Relaxed structures from a DFT study of these cases:
- bis(ethylcyclopentadienyl)ruthenium adsorbed on a full inhibitor layer of butylphosphonic acid (bound by BuPO3H2 + OH* → PC4H10O3* + H2O; 3.4 per nm²) on amorphous MoO3 with 4.1 OH per nm² (a model of molybdenum's native oxide)
- the reaction Ru(EtCp)2 → C14H17Ru* + H* (by C-H scission; Ru(EtCp)2 = bis(ethylcyclopentadienyl)ruthenium) at a full inhibitor layer of butylphosphonic acid (bound by BuPO3H2 + OH* → PC4H10O3* + H2O; 3.4 per nm²) on amorphous MoO3 with 4.1 OH per nm² (a model of molybdenum's native oxide)
- the reaction [C4H9O3P]H* + Ru(EtCp)2 → [C4H9O3P]Ru(EtCp)* + EtCpH (Ru(EtCp)2 = bis(ethylcyclopentadienyl)ruthenium) at a full inhibitor layer of butylphosphonic acid (bound by BuPO3H2 + OH* → PC4H10O3* + H2O; 3.4 per nm²) on amorphous MoO3 with 4.1 OH per nm² (a model of molybdenum's native oxide)
- bis(ethylcyclopentadienyl)ruthenium adsorbed on a full inhibitor layer of butylphosphonic acid (bound by BuPO3H2 + OH* → PC4H10O3* + H2O; 3.4 per nm²), less one molecule per cell, on amorphous MoO3 with 4.1 OH per nm² (a model of molybdenum's native oxide)
- the reaction Ru(EtCp)2 → C14H17Ru* + H* (by C-H scission; Ru(EtCp)2 = bis(ethylcyclopentadienyl)ruthenium) at a full inhibitor layer of butylphosphonic acid (bound by BuPO3H2 + OH* → PC4H10O3* + H2O; 3.4 per nm²), less one molecule per cell, on amorphous MoO3 with 4.1 OH per nm² (a model of molybdenum's native oxide)
- the reaction [C4H9O3P]H* + Ru(EtCp)2 → [C4H9O3P]Ru(EtCp)* + EtCpH (Ru(EtCp)2 = bis(ethylcyclopentadienyl)ruthenium) at a full inhibitor layer of butylphosphonic acid (bound by BuPO3H2 + OH* → PC4H10O3* + H2O; 3.4 per nm²), less one molecule per cell, on amorphous MoO3 with 4.1 OH per nm² (a model of molybdenum's native oxide)
- the reaction O-H* + Ru(EtCp)2 → O-Ru(EtCp)* + EtCpH (Ru(EtCp)2 = bis(ethylcyclopentadienyl)ruthenium) at a full inhibitor layer of butylphosphonic acid (bound by BuPO3H2 + OH* → PC4H10O3* + H2O; 3.4 per nm²), less one molecule per cell, on amorphous MoO3 with 4.1 OH per nm² (a model of molybdenum's native oxide)

They can include metastable forms and reference structures, such as a clean host or a free molecule. Learned potentials proposed many of the starting structures, and made any amorphous part.

A slab (C30H60Mo24O83P4Ru), relaxed in r2SCAN+rVV10 with the first 43 atoms held:
202
Lattice="13 0 0 -6.5 11.2583 0 0 0 32.5" pbc="T T F"
O -2.151 4.494 6
O -0.95 9.185 7.229
O 8.567 1.091 7.396
Mo -2.117 4.834 7.626
O -1.539 6.527 7.747
O 6.435 5.624 7.984
O 9.152 5.327 8.115
O -0.499 4.087 8.322
O 10.257 3.019 8.43
O 5.813 8.746 8.506
O 2.169 2.164 8.592
O 3.189 4.625 8.637
Mo -1.074 8.255 8.609
O 0.763 7.199 8.722
Mo 8.963 1.84 8.828
O 2.924 8.847 8.979
O 7.749 3.328 9.081
Mo 7.602 5.463 9.164
O -2.623 8.65 9.317
O 4.824 2.537 9.488
Mo 2.947 3.269 9.6
O 0.022 9.267 9.84
O 9.829 0.616 9.915
O -0.38 1.605 9.937
O 7.693 7.056 9.885
Mo 1.635 8.255 9.87
Mo -0.291 3.282 9.985
O -5.095 9.765 10.029
O 7.378 1.193 10.089
Mo 6.277 8.704 10.109
O -2.503 11.09 10.23
Mo 6.331 2.698 10.397
O 1.331 3.843 10.587
O 6.424 4.612 10.554
O -1.199 6.78 10.633
O 5.244 7.024 10.683
O 5.21 9.742 10.908
Mo -3.538 9.984 10.949
O 9.081 5.018 10.977
O -1.529 3.874 11.064
O 2.178 7.141 11.236
O 3.85 4.557 11.278
O 2.118 9.838 11.312
O 3.014 2.069 11.454
Mo 9.042 0.247 11.639
O 9.061 2.429 11.663
Mo 4.912 5.75 11.877
O -2.638 8.633 12.047
O 6.01 2.458 12.061
Mo 9.651 4.01 12.272
Mo -1.498 7.216 12.262
O -4.129 10.902 12.322
O 7.37 8.256 12.497
O 10.338 0.186 12.688
O 0.184 7.684 12.8
O 7.582 0.534 12.898
O -2.173 5.746 12.924
O 1.51 5.188 13.043
Mo 2.735 1.681 13.127
O 6.143 5.154 13.056
O 3.826 6.577 13.116
O 0.882 2.067 13.193
Mo 1.906 6.8 13.152
O 11.18 3.043 13.277
O 4.609 0.728 13.391
O 8.601 4.308 13.629
Mo 6.236 1.144 13.954
O 3.359 3.009 13.954
Mo 7.277 8.38 14.221
Mo -0.514 2.528 14.362
O 2.445 8.471 14.377
O 6.082 9.646 14.616
O 6.398 2.789 14.655
O -1.752 7.673 14.731
O 2.432 0.476 14.811
Mo 6.527 4.744 14.91
O 6.864 6.794 14.88
O -4.134 8.685 15.047
O 1.174 6.616 15.084
O 6.423 0.123 15.345
O -0.548 0.986 15.283
O 0.125 3.781 15.28
H 0.364 9.739 15.539
P 1.708 7.967 15.633
O 3.578 10.797 15.64
O 10.566 2.993 15.671
O 5.086 4.956 15.703
O -2.905 5.688 16.04
O 0.574 8.944 16.084
O 7.792 4.545 16.238
Mo -2.646 7.53 16.178
Mo 5.156 10.627 16.183
Mo -3.912 10.881 16.349
Mo 9.568 3.991 16.624
O -2.413 9.587 16.648
H 3.012 3.27 16.728
H 3.654 7.41 16.82
H 1.916 4.616 16.923
O -5.518 10.543 16.885
H 7.276 0.209 16.988
O 5.147 9.112 16.994
C 2.623 7.61 17.122
H -1.681 9.866 17.213
O 3.228 0.739 17.449
H 0.841 2.154 17.359
O 8.612 2.386 17.396
C 2.661 4.013 17.448
H 5.814 7.823 17.449
H 2.221 6.649 17.453
O -4.212 7.576 17.469
O -1.482 7.208 17.637
H 3.511 4.649 17.704
O 11.567 0.483 17.781
O 6.331 7.055 17.828
O 7.548 0.191 17.927
H 5.731 2.343 17.878
H 2.813 9.625 17.91
C 2.529 8.631 18.256
C 0.802 2.548 18.378
H -0.071 3.21 18.411
O 10.248 4.187 18.353
P 7.885 1.629 18.508
P 7.654 7.534 18.516
H 0.569 5.567 18.595
H 1.486 8.719 18.568
C 2.083 3.329 18.676
H -2.232 4.938 18.707
C 6.291 2.387 18.819
C -0.939 7.191 18.846
H 6.441 3.449 19.039
H 2.831 2.644 19.085
H 8.233 5.321 19.054
H 1.416 0.64 19.178
C 0.164 6.351 19.216
H 4.445 8.308 19.163
O 7.549 8.853 19.226
H -2.998 8.979 19.187
P 12.067 0.519 19.255
C 0.628 1.38 19.346
C 3.395 8.238 19.448
H 1.882 4.061 19.468
H 6.53 9.716 19.501
H -1.714 10.136 19.511
H 4.508 1.48 19.65
C 7.985 6.203 19.648
H 3.223 7.184 19.697
O 8.653 1.465 19.785
O 5.744 10.365 19.824
H 9.985 1.343 19.89
C -1.197 8.125 19.914
C -2.204 9.227 19.891
C 5.537 1.68 19.964
H 5.973 5.541 20.006
O 11.056 1.3 20.089
H 5.988 0.701 20.163
H 8.9 6.479 20.178
H 0.722 1.71 20.387
C 0.683 6.851 20.447
H 3.2 10.181 20.385
C 6.832 5.871 20.6
H 9.588 4.039 20.684
C 3.139 9.127 20.657
Ru -1.259 6.105 20.879
C -0.148 7.937 20.868
H 1.553 6.486 20.969
H 5.983 7.824 20.957
H 5.045 3.449 21.074
H 2.144 8.961 21.067
H -0.95 3.188 21.178
H 7.138 5.007 21.201
C -2.828 9.534 21.246
H -3.55 10.346 21.154
C 5.533 2.485 21.256
C 10.273 4.506 21.374
H 3.873 8.953 21.445
H 6.568 2.705 21.538
C 6.373 6.984 21.535
C -1.404 4.047 21.642
H 1.654 4.145 21.571
H -3.354 8.655 21.623
H -0.01 8.526 21.763
H 4.427 6.129 21.95
H -2.077 9.828 21.981
H 3.796 1.523 22.127
H 7.227 7.383 22.095
C -2.973 5.645 22.198
H 9.109 6.207 22.265
C 4.83 1.759 22.392
C 5.305 6.484 22.499
H 5.335 0.818 22.624
H 1.101 2.798 22.564
C 1.482 3.821 22.599
C -0.824 4.891 22.641
C -1.803 5.883 22.972
H 2.443 3.797 23.112
H 5.675 5.65 23.102
H 4.975 7.271 23.179
H 4.813 2.36 23.303
C 0.507 4.744 23.314
H 0.952 5.735 23.448
H -1.668 6.679 23.69
H 0.327 4.361 24.326

A slab (C30H60Mo24O83P4Ru), relaxed in r2SCAN+rVV10 with the first 43 atoms held:
202
Lattice="13 0 0 -6.5 11.2583 0 0 0 32.5" pbc="T T F"
O -2.151 4.494 6
O -0.95 9.185 7.229
O 8.567 1.091 7.396
Mo -2.117 4.834 7.626
O -1.539 6.527 7.747
O 6.435 5.624 7.984
O 9.152 5.327 8.115
O -0.499 4.087 8.322
O 10.257 3.019 8.43
O 5.813 8.746 8.506
O 2.169 2.164 8.592
O 3.189 4.625 8.637
Mo -1.074 8.255 8.609
O 0.763 7.199 8.722
Mo 8.963 1.84 8.828
O 2.924 8.847 8.979
O 7.749 3.328 9.081
Mo 7.602 5.463 9.164
O -2.623 8.65 9.317
O 4.824 2.537 9.488
Mo 2.947 3.269 9.6
O 0.022 9.267 9.84
O 9.829 0.616 9.915
O -0.38 1.605 9.937
O 7.693 7.056 9.885
Mo 1.635 8.255 9.87
Mo -0.291 3.282 9.985
O -5.095 9.765 10.029
O 7.378 1.193 10.089
Mo 6.277 8.704 10.109
O -2.503 11.09 10.23
Mo 6.331 2.698 10.397
O 1.331 3.843 10.587
O 6.424 4.612 10.554
O -1.199 6.78 10.633
O 5.244 7.024 10.683
O 5.21 9.742 10.908
Mo -3.538 9.984 10.949
O 9.081 5.018 10.977
O -1.529 3.874 11.064
O 2.178 7.141 11.236
O 3.85 4.557 11.278
O 2.118 9.838 11.312
O 3.028 2.069 11.458
Mo 9.043 0.246 11.642
O 9.083 2.429 11.657
Mo 4.914 5.748 11.882
O 6.023 2.465 12.062
O -2.639 8.624 12.071
Mo 9.668 4.01 12.259
Mo -1.506 7.208 12.253
O 7.313 8.322 12.345
O -4.1 10.91 12.322
O 10.342 0.174 12.688
O 0.153 7.677 12.847
O 7.599 0.545 12.911
O -2.182 5.745 12.927
O 1.474 5.175 13.011
O 6.129 5.168 13.063
O 3.808 6.568 13.126
Mo 1.899 6.776 13.145
Mo 2.801 1.729 13.153
O 0.909 2.076 13.188
O 11.189 3.059 13.312
O 4.628 0.795 13.452
O 8.599 4.32 13.603
O 3.377 3.125 13.892
Mo 6.284 1.171 14.004
Mo 7.269 8.449 14.074
Mo -0.511 2.418 14.334
O 2.405 8.434 14.41
O 5.877 9.479 14.537
O 6.499 2.812 14.665
O -4.264 9.181 14.727
O 7.174 6.797 14.76
O 2.465 0.648 14.885
Mo 6.749 4.806 14.898
O -1.876 7.411 14.985
O 12.355 0.816 15.142
O 1.172 6.538 15.081
O 6.458 0.127 15.376
O 0.055 3.587 15.403
H 0.297 9.624 15.581
O 10.434 2.685 15.689
P 1.68 7.889 15.652
O 3.494 10.697 15.722
O 5.343 5.032 15.754
O 0.518 8.832 16.121
Mo 5.109 10.498 16.124
O 8.025 4.531 16.21
Mo -3.968 10.748 16.238
H 3.063 3.161 16.636
O -2.5 5.309 16.557
Mo -2.425 7.151 16.562
O -2.587 9.303 16.728
Mo 9.603 3.663 16.792
H 3.613 7.278 16.832
O -5.604 10.521 16.759
H 1.971 4.49 16.943
O 5.144 9.006 16.988
H 7.151 0.011 17.112
O 8.715 7.237 17.055
C 2.589 7.503 17.139
H 0.932 2.013 17.323
O 8.244 2.271 17.344
C 2.747 3.872 17.403
O 3.274 0.392 17.479
H 2.16 6.548 17.459
H 5.851 7.789 17.478
H -2.09 9.633 17.487
H 3.604 4.505 17.639
O 11.611 0.379 17.758
O 6.368 7.01 17.864
O 7.448 0.009 18.046
H 2.824 9.501 17.956
O -1.539 7.25 18.216
C 0.924 2.385 18.35
P 7.803 7.387 18.328
C 2.527 8.506 18.29
H 5.504 1.96 18.351
H 0.065 3.061 18.419
O 10.26 3.506 18.546
P 7.787 1.462 18.565
C 2.23 3.133 18.628
H 1.49 8.602 18.622
H 8.366 5.174 18.929
H 0.555 5.381 18.879
O -5.051 8.754 18.924
H 2.987 2.413 18.953
H 1.574 0.486 19.126
C 6.234 2.15 19.145
H 9.864 2.786 19.083
P 12.238 0.286 19.166
H 6.342 3.237 19.219
H 4.447 8.071 19.15
C 0.761 1.199 19.296
C -0.813 7.091 19.325
H 6.831 9.569 19.275
H 2.083 3.822 19.469
C 8.212 6.1 19.489
C 3.401 8.072 19.46
C 0.25 6.165 19.555
O 5.992 10.096 19.619
O 8.809 1.404 19.667
H 3.161 7.037 19.727
H 10.25 0.985 19.914
H 9.178 6.358 19.94
H -2.799 8.858 19.94
H -1.449 9.975 19.938
H 6.219 5.518 20.059
O 11.237 0.919 20.164
H 0.826 1.513 20.344
C -0.931 7.987 20.441
H 3.483 10.013 20.407
H 4.692 1.494 20.51
C 5.786 1.55 20.487
C -1.891 9.13 20.486
H 6.144 0.518 20.573
C 7.127 5.882 20.551
C 3.232 8.986 20.663
H 9.525 4.188 20.772
C 0.861 6.544 20.793
H 6.255 7.844 20.792
H 2.2 8.983 21.015
H 7.466 5.075 21.209
Ru -1.136 5.936 21.249
H 1.723 6.077 21.245
H -1.148 2.992 21.26
C 0.14 7.659 21.33
C 6.769 7.097 21.401
C 10.223 4.483 21.537
H 3.881 8.689 21.489
H 7.362 2.495 21.596
C 6.281 2.35 21.686
H 5.824 3.346 21.656
H 1.476 3.66 21.748
C -1.53 3.846 21.796
H 7.682 7.586 21.76
C -2.259 9.576 21.893
H -2.983 10.392 21.86
H 4.954 6.243 22.219
H 0.366 8.165 22.257
H -1.387 9.93 22.447
C -2.93 5.562 22.458
H 9.225 6.228 22.533
H -2.699 8.746 22.451
H 0.8 2.262 22.588
C 5.881 6.704 22.574
C 1.278 3.234 22.734
C -0.9 4.519 22.891
C 5.962 1.676 23.011
H 6.475 0.714 23.09
H 4.89 1.486 23.111
H 2.233 3.061 23.232
H 6.381 5.979 23.223
H 5.61 7.569 23.18
C -1.772 5.582 23.292
C 0.39 4.155 23.559
H 0.93 5.072 23.815
H 6.275 2.289 23.858
H -1.579 6.281 24.094
H 0.157 3.668 24.514

A slab (C16H42Mo24O83P4), relaxed in r2SCAN+rVV10 with the first 43 atoms held:
169
Lattice="13 0 0 -6.5 11.2583 0 0 0 30" pbc="T T F"
O -2.151 4.494 6
O -0.95 9.185 7.229
O 8.567 1.091 7.396
Mo -2.117 4.834 7.626
O -1.539 6.527 7.747
O 6.435 5.624 7.984
O 9.152 5.327 8.115
O -0.499 4.087 8.322
O 10.257 3.019 8.43
O 5.813 8.746 8.506
O 2.169 2.164 8.592
O 3.189 4.625 8.637
Mo -1.074 8.255 8.609
O 0.763 7.199 8.722
Mo 8.963 1.84 8.828
O 2.924 8.847 8.979
O 7.749 3.328 9.081
Mo 7.602 5.463 9.164
O -2.623 8.65 9.317
O 4.824 2.537 9.488
Mo 2.947 3.269 9.6
O 0.022 9.267 9.84
O 9.829 0.616 9.915
O -0.38 1.605 9.937
O 7.693 7.056 9.885
Mo 1.635 8.255 9.87
Mo -0.291 3.282 9.985
O -5.095 9.765 10.029
O 7.378 1.193 10.089
Mo 6.277 8.704 10.109
O -2.503 11.09 10.23
Mo 6.331 2.698 10.397
O 1.331 3.843 10.587
O 6.424 4.612 10.554
O -1.199 6.78 10.633
O 5.244 7.024 10.683
O 5.21 9.742 10.908
Mo -3.538 9.984 10.949
O 9.081 5.018 10.977
O -1.529 3.874 11.064
O 2.178 7.141 11.236
O 3.85 4.557 11.278
O 2.118 9.838 11.312
O 3.023 2.062 11.432
Mo 9.026 0.253 11.638
O 9.073 2.435 11.651
Mo 4.925 5.742 11.879
O -2.66 8.604 12.02
O 6.017 2.493 12.066
Mo 9.67 4.01 12.267
Mo -1.503 7.211 12.267
O 7.273 8.306 12.327
O -4.103 10.906 12.326
O 10.314 0.191 12.698
O 0.204 7.706 12.751
O 7.556 0.56 12.886
O -2.147 5.709 12.888
O 1.533 5.187 13.041
Mo 2.693 1.72 13.113
O 0.828 1.996 13.081
O 6.127 5.154 13.068
O 3.833 6.569 13.106
Mo 1.902 6.805 13.135
O 11.159 3.042 13.332
O 4.621 0.831 13.428
O 8.619 4.304 13.639
O 3.256 3.106 13.884
Mo 6.247 1.251 13.954
Mo 7.272 8.422 14.057
Mo -0.53 2.373 14.345
O 2.518 8.348 14.407
O 6.442 2.923 14.646
O -1.87 7.633 14.579
O 5.874 9.387 14.565
O 7.278 6.738 14.747
O -4.276 9.173 14.67
O 2.438 0.646 14.85
Mo 6.758 4.845 14.953
O 1.029 6.643 15
O 12.416 0.745 15.116
O 6.448 0.258 15.345
O 0.257 3.54 15.264
H 0.416 9.733 15.36
P 1.66 7.919 15.624
O 5.31 5.153 15.721
O 3.524 10.651 15.709
O 10.852 2.732 15.841
O -2.727 5.423 15.953
O 0.651 9.043 16.009
Mo -2.396 7.238 16.186
Mo 5.125 10.462 16.179
Mo -3.958 10.786 16.232
O 7.894 4.582 16.299
O -2.488 9.426 16.486
H 3.022 3.101 16.665
Mo 9.746 3.734 16.697
O -5.586 10.457 16.732
H 1.941 4.465 16.842
H 7.308 0.032 16.928
H 3.492 7.198 16.886
O 5.135 8.964 17.028
O 8.479 2.289 17.071
C 2.456 7.442 17.142
O -1.069 7.206 17.216
O -4.055 7.424 17.213
H -1.861 9.71 17.164
H 0.889 1.966 17.312
C 2.679 3.861 17.373
H 1.972 6.496 17.403
O 3.228 0.464 17.468
H 3.534 4.492 17.625
H 6.007 7.78 17.604
O 11.603 0.367 17.747
H 5.694 2.12 17.747
O 7.647 0.078 17.844
O 6.586 7.05 17.968
H 2.774 9.388 18.044
P 7.897 1.557 18.328
C 0.824 2.392 18.316
H -0.059 3.039 18.314
O 10.352 3.915 18.252
C 2.369 8.414 18.317
P 7.994 7.535 18.458
C 2.086 3.206 18.611
H 1.316 8.581 18.562
C 6.287 2.265 18.657
H 6.396 3.346 18.796
H 2.836 2.539 19.046
O -5.003 8.918 19.026
H 8.844 5.411 19.087
P 12.149 0.323 19.205
H 1.491 0.54 19.199
C 0.667 1.25 19.32
H 4.169 7.778 19.305
H 1.862 3.956 19.378
H 6.779 9.652 19.374
O 8.784 1.562 19.519
C 3.103 7.869 19.537
C 8.495 6.286 19.636
H 4.53 1.651 19.738
O 5.901 10.132 19.67
H 10.131 1.184 19.797
H 2.743 6.857 19.755
H 5.865 0.542 19.906
C 5.613 1.609 19.874
O 11.1 0.955 20.122
H 6.559 5.449 20.057
H -3.633 6.691 20.162
H 0.706 1.617 20.351
H 3.249 9.782 20.548
C 7.394 5.876 20.621
C 2.912 8.764 20.753
H 6.413 7.778 20.913
H 1.859 8.812 21.04
C 5.987 2.264 21.198
H 5.655 3.308 21.181
H 7.794 5.068 21.242
H 7.076 2.282 21.298
C 6.869 6.99 21.518
H 3.479 8.396 21.61
H 4.984 6.037 22.002
H 7.707 7.458 22.046
H 4.275 1.513 22.3
H 5.721 0.514 22.446
C 5.365 1.544 22.385
C 5.848 6.465 22.518
H 6.278 5.682 23.148
H 5.485 7.259 23.172
H 5.611 2.038 23.326

A slab (C30H60Mo24O83P4Ru, net moment 0.5 μB), relaxed in r2SCAN+rVV10 with the first 43 atoms held:
202
Lattice="13 0 0 -6.5 11.2583 0 0 0 32.5" pbc="T T F"
O -2.151 4.494 6
O -0.95 9.185 7.229
O 8.567 1.091 7.396
Mo -2.117 4.834 7.626
O -1.539 6.527 7.747
O 6.435 5.624 7.984
O 9.152 5.327 8.115
O -0.499 4.087 8.322
O 10.257 3.019 8.43
O 5.813 8.746 8.506
O 2.169 2.164 8.592
O 3.189 4.625 8.637
Mo -1.074 8.255 8.609
O 0.763 7.199 8.722
Mo 8.963 1.84 8.828
O 2.924 8.847 8.979
O 7.749 3.328 9.081
Mo 7.602 5.463 9.164
O -2.623 8.65 9.317
O 4.824 2.537 9.488
Mo 2.947 3.269 9.6
O 0.022 9.267 9.84
O 9.829 0.616 9.915
O -0.38 1.605 9.937
O 7.693 7.056 9.885
Mo 1.635 8.255 9.87
Mo -0.291 3.282 9.985
O -5.095 9.765 10.029
O 7.378 1.193 10.089
Mo 6.277 8.704 10.109
O -2.503 11.09 10.23
Mo 6.331 2.698 10.397
O 1.331 3.843 10.587
O 6.424 4.612 10.554
O -1.199 6.78 10.633
O 5.244 7.024 10.683
O 5.21 9.742 10.908
Mo -3.538 9.984 10.949
O 9.081 5.018 10.977
O -1.529 3.874 11.064
O 2.178 7.141 11.236
O 3.85 4.557 11.278
O 2.118 9.838 11.312
O 3.032 2.069 11.457
Mo 9.041 0.246 11.641
O 9.082 2.428 11.658
Mo 4.896 5.761 11.892
O 6.022 2.462 12.063
O -2.654 8.615 12.066
Mo 9.667 4.009 12.258
Mo -1.516 7.202 12.253
O -4.095 10.912 12.326
O 7.315 8.331 12.354
O 10.34 0.179 12.689
O 7.593 0.542 12.909
O -2.176 5.726 12.92
O 0.134 7.685 12.853
O 1.436 5.174 13.008
Mo 2.8 1.733 13.149
O 6.122 5.168 13.053
O 3.802 6.563 13.139
Mo 1.873 6.771 13.142
O 0.904 2.07 13.174
O 11.182 3.05 13.316
O 4.624 0.808 13.475
O 8.595 4.324 13.599
O 3.362 3.136 13.887
Mo 6.29 1.172 14.012
Mo 7.269 8.46 14.081
Mo -0.508 2.417 14.328
O 2.37 8.434 14.418
O 5.872 9.486 14.538
O 6.526 2.807 14.673
O -4.268 9.194 14.742
O 7.172 6.808 14.766
O 2.442 0.667 14.892
Mo 6.759 4.817 14.887
O -1.926 7.424 14.913
O 12.352 0.819 15.147
O 1.156 6.52 15.1
O 6.471 0.124 15.381
O 0.066 3.587 15.391
H 0.281 9.612 15.601
O 10.451 2.7 15.712
O 5.349 5.007 15.744
P 1.655 7.873 15.657
O 3.485 10.7 15.726
O 0.472 8.802 16.125
Mo 5.101 10.503 16.124
O 8.066 4.563 16.217
Mo -3.977 10.767 16.239
Mo -2.404 7.229 16.518
H 3.047 3.169 16.626
O -2.44 5.312 16.561
O -2.559 9.341 16.708
Mo 9.648 3.733 16.789
H 3.601 7.292 16.833
O -5.609 10.534 16.771
H 1.956 4.498 16.934
O 5.139 9.013 16.99
H 7.188 0.041 17.088
O 8.736 7.244 17.056
C 2.575 7.509 17.144
H 0.923 2.017 17.318
O 8.282 2.312 17.323
C 2.733 3.881 17.394
H -2.036 9.681 17.445
O 3.272 0.406 17.481
H 2.158 6.552 17.471
H 5.865 7.803 17.482
H 3.592 4.513 17.627
O 11.602 0.382 17.763
O 6.387 7.026 17.865
O 7.482 0.046 18.024
H 2.814 9.508 17.956
O -1.553 7.27 18.222
H 5.527 1.994 18.299
C 0.917 2.389 18.346
P 7.826 7.401 18.322
C 2.514 8.515 18.291
H 0.054 3.061 18.415
P 7.81 1.505 18.535
O 10.273 3.527 18.545
C 2.22 3.142 18.62
H 1.476 8.615 18.622
H 0.514 5.363 18.846
H 2.98 2.425 18.945
H 8.38 5.187 18.932
O -5.033 8.767 18.924
H 1.575 0.493 19.122
C 6.248 2.184 19.101
H 9.87 2.793 19.063
P 12.239 0.283 19.164
H 6.349 3.272 19.18
H 4.431 8.078 19.156
C 0.76 1.203 19.292
C -0.813 7.101 19.307
H 6.848 9.57 19.271
H 2.072 3.833 19.46
C 0.222 6.142 19.533
C 8.227 6.115 19.489
C 3.385 8.08 19.464
O 8.824 1.457 19.648
O 6.001 10.095 19.614
H 3.143 7.045 19.729
H 10.259 0.998 19.91
H 9.191 6.372 19.944
H -2.783 8.868 19.961
H -1.42 9.967 19.964
H 6.231 5.54 20.053
O 11.239 0.91 20.171
H 0.825 1.517 20.34
H 4.692 1.518 20.447
C 5.786 1.577 20.436
C -0.925 7.97 20.444
H 3.472 10.02 20.415
H 6.146 0.546 20.522
C 7.138 5.9 20.549
C -1.871 9.123 20.507
C 3.213 8.993 20.667
H 9.5 4.155 20.806
C 0.844 6.495 20.773
H 6.27 7.863 20.79
H 2.179 8.997 21.013
H 7.47 5.091 21.207
Ru -1.153 5.908 21.242
H 1.703 6.01 21.212
H -1.172 2.958 21.283
C 0.141 7.613 21.329
C 6.782 7.115 21.399
H 3.855 8.692 21.497
C 6.265 2.374 21.643
H 7.348 2.521 21.566
H 5.808 3.369 21.611
C 10.203 4.451 21.565
H 1.466 3.632 21.74
C -1.547 3.819 21.813
H 7.696 7.603 21.759
C -2.227 9.562 21.92
H -2.942 10.386 21.896
H 4.966 6.263 22.214
H 0.377 8.105 22.261
C -2.939 5.543 22.473
H 9.217 6.21 22.548
H -2.675 8.733 22.473
H -1.349 9.903 22.472
H 0.791 2.243 22.594
C 5.893 6.723 22.571
C 1.271 3.214 22.73
C -0.904 4.503 22.894
H 6.448 0.735 23.044
C 5.933 1.695 22.963
H 4.86 1.503 23.05
H 2.229 3.043 23.224
H 6.391 5.998 23.221
H 5.621 7.589 23.176
C -1.772 5.572 23.294
C 0.392 4.144 23.554
H 6.235 2.306 23.815
H 0.934 5.062 23.799
H -1.57 6.279 24.086
H 0.164 3.666 24.514
